First-principles data

monoclinic K4CsH5 (space group C2/m, monoclinic), -1% biaxial strain in the (001) plane by DFT (LDA) -> E_strained − E_unstrained 0.463 meV per atom, mean in-plane stress σ∥ (positive = tensile) -0.351 GPa
tetragonal RbF2 (space group I4/mmm, tetragonal), +3% uniaxial strain along [100], other dimensions held by SevenNet-l3i5 (machine-learned potential) -> E_strained − E_unstrained 2.474 meV per atom, uniaxial normal stress (compression negative) 1.302 GPa
rhombohedral AlV3Nb2 (space group R-3m, rhombohedral), +2.4% biaxial strain in the (11-20) plane, other dimensions held by PET-OMAD-S (machine-learned potential) -> E_strained − E_unstrained 17.32 meV per atom, mean in-plane stress σ∥ (positive = tensile) 7.384 GPa
Cu2GeS3 (space group Imm2), -0.75% uniaxial strain along [010] by MACE-MPA-0 (machine-learned potential) -> E_strained − E_unstrained 0.302 meV per atom, uniaxial normal stress (compression negative) -0.684 GPa
B2 MnPd (space group Pm-3m), +2.4% biaxial strain in the (001) plane, other dimensions held by DFT-HSE06 (remark: not the ground state; doubtful) -> E_strained − E_unstrained 8.696 meV per atom
tetragonal SnZn2SiN4 (space group I-4, tetragonal), -2% biaxial strain in the (001) plane by DFT-r2SCAN -> E_strained − E_unstrained 6.875 meV per atom, mean in-plane stress σ∥ (positive = tensile) -4.801 GPa
rhombohedral GaAl3P2Bi2 (space group R3m, rhombohedral), +1.5% biaxial strain in the (0001) plane by r2SCAN+SOC -> E_strained − E_unstrained 4.487 meV per atom, mean in-plane stress σ∥ (positive = tensile) 1.803 GPa
orthorhombic Zn2CdMgO4 (space group Cmmm, orthorhombic), +1.5% shear strain between [010] and [001] by vdW-DF2 -> E_strained − E_unstrained -0.217 meV per atom, shearing stress -0.060 GPa
Zn4SSe2Te (space group Pmm2), +3.6% shear strain between [100] and [010] by Stillinger-Weber (force field) -> E_strained − E_unstrained 2.373 meV per atom, shearing stress 0.894 GPa
tetragonal GaB2N2P (space group I-4m2, tetragonal), -0.5% biaxial strain in the (110) plane by DFT-r2SCAN -> E_strained − E_unstrained 0.751 meV per atom, mean in-plane stress σ∥ (positive = tensile) -2.272 GPa
tetragonal Ga2AlPAs2 (space group I-4m2, tetragonal), +3% uniaxial strain along [100] by SevenNet-l3i5 (machine-learned potential) -> E_strained − E_unstrained 5.654 meV per atom, uniaxial normal stress (compression negative) 2.699 GPa
orthorhombic Hf2PbSrO6 (space group Imm2, orthorhombic), +2% uniaxial strain along [001] by MACE-MPA-0 (machine-learned potential) -> E_strained − E_unstrained 3.688 meV per atom, uniaxial normal stress (compression negative) 4.149 GPa
bcc Na, -1.5% biaxial strain in the (111) plane by r2SCAN+D3(BJ)-ATM (remark: doubtful: the k-mesh, or the interpolation on it, may be too coarse) -> E_strained − E_unstrained 0.717 meV per atom
orthorhombic CoB (space group Pnma, orthorhombic), -0.8% biaxial strain in the (001) plane by MACE-MPA-0 (machine-learned potential) -> E_strained − E_unstrained 1.496 meV per atom, mean in-plane stress σ∥ (positive = tensile) -3.888 GPa
tetragonal Ca4RbKCs2Sb4 (space group I4mm, tetragonal), -1.5% uniaxial strain along [100], other dimensions held by DFT-PBEsol -> E_strained − E_unstrained 1.088 meV per atom, uniaxial normal stress (compression negative) -0.585 GPa
orthorhombic Mg6Ni3RhCo2 (space group Immm, orthorhombic), -2% biaxial strain in the (001) plane by PET-MAD-S 1.6 (machine-learned potential) -> E_strained − E_unstrained 8.046 meV per atom, mean in-plane stress σ∥ (positive = tensile) -4.963 GPa
orthorhombic SrBa2O3 (space group Immm, orthorhombic), +3% uniaxial strain along [010] by DFT-r2SCAN -> E_strained − E_unstrained 5.772 meV per atom, uniaxial normal stress (compression negative) 2.950 GPa
tetragonal Cu5Ag (space group P4/mmm, tetragonal), -0.75% uniaxial strain along [110] by DFT-HSE06 (remark: doubtful: the k-mesh, or the interpolation on it, may be too coarse) -> E_strained − E_unstrained 0.010 meV per atom, uniaxial normal stress (compression negative) -0.324 GPa
1T-PtS2 (space group P-3m1, trigonal), -3% biaxial strain in the (10-10) plane by SevenNet-l3i5+D3(BJ) (machine-learned potential) -> E_strained − E_unstrained 12.36 meV per atom, mean in-plane stress σ∥ (positive = tensile) -3.840 GPa
orthorhombic TaAgCs2Se4 (space group Fddd, orthorhombic), +2% uniaxial strain along [010] by DFT-PBEsol -> E_strained − E_unstrained 0.666 meV per atom, uniaxial normal stress (compression negative) 0.314 GPa
trigonal Cd2MgS3 (space group P-3m1, trigonal), +3% biaxial strain in the (0001) plane by PET-MAD-S 1.6 (machine-learned potential) -> E_strained − E_unstrained 15.00 meV per atom, mean in-plane stress σ∥ (positive = tensile) 3.989 GPa
tetragonal AlBAs2 (space group P-4m2, tetragonal), -0.75% biaxial strain in the (001) plane by r2SCAN+D3(BJ) -> E_strained − E_unstrained 1.219 meV per atom, mean in-plane stress σ∥ (positive = tensile) -1.456 GPa
rhombohedral Sb4S3SeTe2 (space group R3m, rhombohedral), +5.4% shear strain between [11-20] and [1-100] by r2SCAN+D3(BJ)-ATM -> E_strained − E_unstrained 5.901 meV per atom, shearing stress 1.266 GPa
RuAl2 (space group I4/mmm), -0.75% uniaxial strain along [110] by GAM -> E_strained − E_unstrained 1.022 meV per atom, uniaxial normal stress (compression negative) -2.692 GPa
monoclinic PtSn2S4Se2 (space group C2/m, monoclinic), +1% biaxial strain in the (100) plane, other dimensions held by r2SCAN+D3(BJ) -> E_strained − E_unstrained 1.777 meV per atom, mean in-plane stress σ∥ (positive = tensile) 1.220 GPa
bulk Janus 3R-MoSSe, -1.5% biaxial strain in the (0001) plane by PET-OMat-S+D3(BJ) (machine-learned potential) -> E_strained − E_unstrained 6.595 meV per atom, mean in-plane stress σ∥ (positive = tensile) -3.816 GPa
cubic TaAlBa2O6 (space group Fm-3m, cubic), +1.5% uniaxial strain along [001] by DFT-PBEsol -> E_strained − E_unstrained 1.521 meV per atom, uniaxial normal stress (compression negative) 2.686 GPa
Mg3CdS4 (space group P-43m), -2.25% uniaxial strain along [001] by DFT (LDA) -> E_strained − E_unstrained 1.067 meV per atom, uniaxial normal stress (compression negative) -0.631 GPa
monoclinic MgGeP2O8 (space group C2/m, monoclinic), +1% uniaxial strain along [001] by DFT-r2SCAN -> E_strained − E_unstrained 0.364 meV per atom, uniaxial normal stress (compression negative) 1.114 GPa
tetragonal AlScN2 (space group P4/mmm, tetragonal), +3.6% biaxial strain in the (001) plane, other dimensions held by DFT-PBEsol -> E_strained − E_unstrained 38.36 meV per atom, mean in-plane stress σ∥ (positive = tensile) 15.76 GPa
trigonal Zn2MgN2 (space group P-3m1, trigonal), -1% biaxial strain in the (0001) plane by PBEsol+D3 -> E_strained − E_unstrained 2.139 meV per atom, mean in-plane stress σ∥ (positive = tensile) -3.076 GPa
rhombohedral MgPb3Se2Te2 (space group R3m, rhombohedral), +1% biaxial strain in the (10-10) plane by DFT-PBEsol -> E_strained − E_unstrained 1.378 meV per atom, mean in-plane stress σ∥ (positive = tensile) 0.758 GPa